Calculated properties

Calculations on Ni_Zr in monoclinic ZrO₂ (charge -2, spin 1, about C1 symmetry, nucleus: O with 2 Zr at 2.01 to 2.09 Å and 1 Ni at 2.11 Å, 2.11 Å from the atom with the most spin) with r2SCAN on HSE06 geometries yield a quadrupole coupling eQVzz/h of ¹⁷O of -1.85 MHz and a net spin on the atom (in its Voronoi cell) of 0.042 electrons.
Calculations on a nearest-neighbor Y_Al–Oᵢ pair in α-Al₂O₃ (charge +1, spin 1/2, about C1 symmetry, nucleus: O with 4 Al at 1.86 to 2.03 Å, 2.33 Å from the atom with the most spin) with r2SCAN on HSE06 geometries yield a quadrupole coupling eQVzz/h of ¹⁷O of 1.38 MHz and a net spin on the atom (in its Voronoi cell) of 0.120 electrons.
Calculations on a nearest-neighbor In_Hf–S_O pair in m-HfO₂ (charge 0, spin 1/2, on the O site with 3 Hf at a mean 2.08 Å, about C1 symmetry, nucleus: O with 2 Hf at 2.06 to 2.07 Å, 1 In at 2.34 Å and 1 S at 2.36 Å, 2.36 Å from the atom with the most spin) with r2SCAN on HSE06 geometries (remark: this charge is never the stable one) yield a quadrupole coupling eQVzz/h of ¹⁷O of -4.66 MHz and a net spin on the atom (in its Voronoi cell) of 0.343 electrons.
Calculations on Si on Y's site next to a vacancy of O in cubic Y2O3 (Ia-3) (charge +2, spin 1/2, on the Y site with 6 O at a mean 2.28 Å, about C1 symmetry, nucleus: O with 4 Y at 2.20 to 2.36 Å, 6.06 Å from the atom with the most spin) with r2SCAN on HSE06 geometries yield a quadrupole coupling eQVzz/h of ¹⁷O of -0.81 MHz and a net spin on the atom (in its Voronoi cell) of 0.011 electrons.
With r2SCAN on HSE06 geometries, we obtain for a nearest-neighbor La_Zr–W_Hf pair in HfZrO₄ (Pc) (polar orthorhombic phase, Hf and Zr in alternate (001) planes, charge 0, spin 1/2, about C1 symmetry, nucleus: O with 1 W at 1.98 Å, 2 Zr at 2.15 to 2.27 Å and 1 Hf at 2.38 Å, 1.98 Å from the atom with the most spin) a quadrupole coupling eQVzz/h of ¹⁷O of -2.52 MHz and a net spin on the atom (in its Voronoi cell) of 0.028 electrons.
With r2SCAN on HSE06 geometries, we obtain for V_Si in zircon-type ZrSiO₄ (charge 0, spin 1, about C1 symmetry, nucleus: O with 2 Zr at 1.97 Å, 2.44 Å from the atom with the most spin) (remark: a lower, rearranged state exists; the state is in doubt) a quadrupole coupling eQVzz/h of ¹⁷O of -0.81 MHz and a net spin on the atom (in its Voronoi cell) of 0.055 electrons.
Calculations on Os_Ti in antiferrodistortive SrTiO₃ (charge +3, spin 1/2, about C1 symmetry, nucleus: O with 1 Os at 1.87 Å, 1 Ti at 2.16 Å and 2 Sr at 2.81 to 2.82 Å, 1.87 Å from the atom with the most spin, mean of 2 alike) with DD-PBE0 on HSE06 geometries (remark: some of the distortion may be the host's own; the sign means little, as η is near 1) yield a quadrupole coupling eQVzz/h of ¹⁷O of 3.35 MHz.
With r2SCAN on HSE06 geometries, we obtain for a nearest-neighbor Mg_Si–S_O pair in α-quartz SiO₂ (P3₂21) (charge +1, spin 1/2, about C1 symmetry, nucleus: O with 2 Si at 1.62 Å, 2.95 Å from the atom with the most spin) (remark: this charge is never the stable one) a quadrupole coupling eQVzz/h of ¹⁷O of -5.24 MHz and a net spin on the atom (in its Voronoi cell) of 0.022 electrons.
Calculations on Ni_Ti in rutile TiO₂ (P4₂/mnm) (charge +1, spin 1/2, about C1 symmetry, nucleus: O with 1 Ni at 1.85 Å and 2 Ti at 2.19 to 2.24 Å, with the most spin) with r2SCAN on HSE06 geometries (remark: this charge is never the stable one; the ground state is unsure) yield a quadrupole coupling eQVzz/h of ¹⁷O of -9.08 MHz and a net spin on the atom (in its Voronoi cell) of 0.775 electrons.
Calculations on Re_Zn in B4 ZnO (charge +3, spin 1, about C3v symmetry, nucleus: O with 4 Zn at 1.90 to 2.00 Å, 4.36 Å from the atom with the most spin, mean of 6 alike) with r2SCAN on HSE06 geometries yield a quadrupole coupling eQVzz/h of ¹⁷O of -0.80 MHz and a net spin on the atom (in its Voronoi cell) of 0.004 electrons.
With r2SCAN on HSE06 geometries, we obtain for a nearest-neighbor Si_Hf–Si_Hf pair in hafnon (HfSiO₄) (charge -1, spin 1/2, about C1 symmetry, nucleus: O with 2 Si at 1.68 to 1.79 Å and 1 Hf at 2.27 Å, 1.79 Å from the atom with the most spin) (remark: this charge is never the stable one) a quadrupole coupling eQVzz/h of ¹⁷O of 4.43 MHz and a net spin on the atom (in its Voronoi cell) of 0.049 electrons.